Computed values

PW91+U gives the vanadium niobium oxide VNbO₄ (P4̄2₁m, #113) a max. atomic spin moment ms of 1.786 μ_B. PBE gives B2 AlRu a density of states N(E) averaged over approximately EF ± 0.4 eV of 0.729 states/eV per atom. r2SCAN+D3(BJ)-ATM predicts that neutral V_{Cd} in scandium cadmium indium oxide ScCdInO₄ (R3m, #160) (simulation box of 49 atoms) has a net μ_spin per cell of 2 μ_B and a max. atomic spin moment ms of 0.501 μ_B. PBEsol gives a neutral Se vacancy (next to 3 Fe and 3 Mn) in Mn2FeSSe2 (P3m1) (24-atom cell, from the pure elements) a defect formation energy of 2.06 eV. PBE+D2 predicts that a two-dimensional (2D) nanosheet of MoSeTe (P3̄m1, #164) (4L) has an electron affinity χ of 3.68 eV. SCAN gives a neutral Li interstitial in MgZn3O4 (Pm) (32-atom cell, from the pure elements) (remark: doubtful: it includes the strain energy of another functional's geometry) a defect formation energy of 0.22 eV. PBE+D3(BJ) gives a sheet of HfTiS2Se2 (Pm) (1 layer) a mean NN distance of 2.497 angstrom, a vertical distance between the top and bottom atoms of 3.201 angstrom, an a of 3.562 angstrom and a unit cell dimension b of 6.164 angstrom. PBEsol predicts that CaC2-type LuC₂ has an a of 3.510 angstrom, a cell parameter along the c axis of 5.993 angstrom, a theoretical density of 8.948 g cm⁻³, a mean NN distance of 1.652 angstrom and a smallest interatomic separation of 1.306 angstrom. As measured, it has a = 3.563, c = 5.964 Å (CaC2 type, 297 K, neutron diffraction) and a density of 8.73 g/cm³.